formula & case & theory & remark & result \\
\hline
monoclinic HfO2(-111) fluorinated to 18.3 F atoms/nm² & Ta atom (bonded to 5 Cl, and to F of the surface) of intact adsorbed TaCl5, coverage 0.76 × 10¹⁴ cm⁻² & r2SCAN on r2SCAN+rVV10 geometries & the surface is metastable, as it has a lower form; partly dissociated, with a bond stretched by over 18%; a bond of the surface opens & ground-state partial charge on Ta from Bader analysis 2.58 e; Bader charge of Ta with the core hole (hole charge included) 2.32 e; change in adsorbate Bader electron population from the ground state to the core-hole state (overestimates electron transfer) 0.16 \\
Ta(110) (clean surface) & surface Ta atom (bonded to 10 Ta, and to Ru of the adsorbate; level with the adsorbate-free surface's top heavy atom; one of 2 alike) beside the adsorbed product of the step RuCp2 → Ru(C5H5)* + C5H5*, coverage 0.81 × 10¹⁴ cm⁻² & r2SCAN on r2SCAN+rVV10 geometries & the product may have lower forms & ground-state partial charge on Ta from Bader analysis 0.21 e; Bader charge of Ta with the core hole (hole charge included) -0.55 e; highest minus lowest initial-state Ta 4f7/2 core-level shift (CLS) among like atoms 0.05 eV \\